Simulation summary

We ran RPBE on the (0001) surface plane of Bi₅NiPd₁₀Te₇ in P3m1, no. 156 and found that its E_ads of OOH (RPBE) is 4.29 eV.